Calculated properties

A neutral cadmium-site vacancy (site 1 of 2) in Cd2 Mg3 Se6 Zn1 in P3m1 (48-atom cell, μi = μi(pure element)) was studied in SevenNet-0 (machine-learned potential), where its defect formation enthalpy ΔHf equals 2.50 eV. Within vdW-DF-C09, a neutral sulfur-site vacancy (site 6 of 7) in Mo3 Re1 S7 Te1 in Pm (24-atom cell, μi = μi(pure element)) (remark: doubtful: it includes the strain energy of another functional's geometry) is found to have a defect formation enthalpy ΔHf of 3.66 eV. Within hybrid DFT (HSE06), a neutral oxygen-site vacancy (next to 1 Al, 1 Cu and 2 Ga) in Al1 Cu2 Ga1 O4 in Pmma (32-atom cell, μi = μi(pure element)) (remark: doubtful: it includes the strain energy of another functional's geometry) is found to have a defect formation enthalpy ΔHf of 5.02 eV. A neutral molybdenum antisite on the tantalum site (next to 10 Mo and 4 Ta) in Mo5 Ta3 in I4mm (32-atom cell, Mo-rich growth conditions) was studied in MACE-MPA-0 (machine-learned potential), where its defect formation enthalpy ΔHf equals -0.34 eV.